Q: What does mTASK give for a nanosheet of ordered In<sub>0.5</sub>Ga<sub>0.5</sub>S<sub>0.25</sub>Se<sub>0.75</sub> in Pm, no. 6 (2L)?
A: The directionally averaged hole effective mass (harmonic mean) is 5.233 m_0.